Calculations on Nb3Ni5Sb5 (C2, No. 5) with DFT-r2SCAN yield an electrons per atom (filled shells, Sb 5p) of 3.6 and a band centre from the valence band top (filled shells, Sb 5p) of -3.23 eV. Calculations on Ti3Pd12Zn (P4/mmm, No. 123) with DFT-r2SCAN yield a states at the Fermi level of 0.44 per eV per atom.